Simulation summary

Crystal & Symmetry & Case & Theory & Remark & Result & measured \\
\hline
hexagonal W3Be4C5 & P-6m2 & - & r2SCAN & - & transmittance of daylight through a film 10 nm thick 35 %; plasmonic quality −ε1/ε2 at 633 nm 0.00; reflectance at 633 nm 40 %; contrast of the reflectance between polarisations at 633 nm 6 points & - \\
cubic CaFeH3 & Pm-3m & - & r2SCAN & - & energy of formation -0.35 eV per atom & - \\
cubic PaSi3 (111) surface & Pm-3m & - & PBEsol & - & surface energy 1.36 J/m² & - \\
Ti2InN & P63/mmc & - & PBEsol & - & volume 14.0 Å³ per atom & - \\
AgCdAlTeSe2 & C2221 & - & r2SCAN & - & net moment 0.00 μB per atom & - \\
tetragonal LiAl3P2S2 (001) surface & P-4m2 & - & r2SCAN & may be polar & surface energy 1.25 J/m² & - \\
rhombohedral NaLuMg6S8 & R3m & - & HSE06 & - & net moment 0.00 μB per atom & - \\
Y5ZnSb4 & I4/m & - & r2SCAN & - & bulk modulus 59 GPa & - \\
cubic Na6Fe3(PO4)4 & I-43d & - & r2SCAN+U & without LO-TO splitting & top optical phonon 1124 cm⁻¹ & - \\
orthorhombic K2MgGeO4 & Pca2_1 & temperature: 300 & Boltzmann equation in PET-MAD, on a structure that the potential relaxed and DFT didn't & - & mean width of the phonons, as a share of their frequency, at 300 K by the Boltzmann equation in a learned potential 9.60 % & - \\
cubic GeSi4Se6 & F-43m & - & r2SCAN & - & shear modulus 26 GPa; Young's modulus 63 GPa & - \\
rhombohedral Ir6Pb2Bi3S2 & R-3m & - & r2SCAN & - & volume 20.8 Å³ per atom & - \\
cubic Na2Sr2(SO4)3 & I2_13 & - & HSE06 & without LO-TO splitting & top optical phonon 1224 cm⁻¹ & - \\
Ba3Ni2O6 & R-3c & - & r2SCAN+U & - & computed band gap 1.69 eV & - \\
monoclinic ScAl3O6 & Cm & temperature: 300, grain: 20 & Boltzmann equation in the hybrid HSE06 & - & mean lattice thermal conductivity at 300 K by the Boltzmann equation in HSE06 17.09 W/(m K); lattice thermal conductivity in its worst direction at 300 K by the Boltzmann equation in HSE06 11.81 W/(m K); ratio of the best direction's lattice thermal conductivity to the worst's at 300 K by the Boltzmann equation in HSE06 1.97; mean width of the phonons, as a share of their frequency, at 300 K by the Boltzmann equation in HSE06 1.19 %; share of the lattice thermal conductivity that is tunnelling between modes at 300 K by the Boltzmann equation in HSE06 2.54 %; mean lattice thermal conductivity in HSE06 at 300 K in grains of 20 nm 6.8 W/(m K) & - \\
C40 TaSi2 & P6222 & - & r2SCAN & - & density 9.11 g/cm³; energy above competing phases -104 meV/atom; cohesive energy 6.22 eV/atom; states at Fermi level 0.31 per eV per atom & density = 9.14 g/cm³ (given as specific gravity) \\
tetragonal scheelite BiVO4 & I4_1/a & - & r2SCAN+U & - & density 7.05 g/cm³; energy above competing phases -57 meV/atom & BiVO4 (pucherite, Pbcn): density = 6.69 g/cm³ \\
trigonal AlSnSbO6 & P312 & - & r2SCAN & - & density 6.29 g/cm³; energy above competing phases 44 meV/atom; cohesive energy 5.06 eV/atom & - \\
orthorhombic NiGa2 & Cmcm & - & r2SCAN & - & volume 14.5 Å³ per atom & - \\
triclinic LaLu(BO3)2 & P-1 & temperature: 300 & r2SCAN & - & lattice thermal conductivity along c at 300 K by the Boltzmann equation in r2SCAN 1.20 W/(m K) & - \\
monoclinic Ca2LaY5Te8 & C2/m & - & r2SCAN+rVV10 & - & width of the hyperbolic range of photon energy 0.00 eV; chroma C* 22; lightness L* 41; redness a* 21; yellowness b* -8; least plasma energy over polarisations 3.96 eV & - \\
orthorhombic Sc6Ti2O13 (302) surface & Amm2 & - & LDA & - & surface energy 1.26 J/m² & - \\
HfGe & Pnma & - & r2SCAN & - & root-mean-square Fermi velocity 5.36 10⁵ m/s; plasma frequency along a 2.47 eV; plasma frequency along b 2.72 eV; plasma frequency along c 2.64 eV & - \\
monoclinic La2TiNbO3N3 & Pm & - & HSE06 & - & computed least direct gap 2.54 eV; density 6.64 g/cm³ & - \\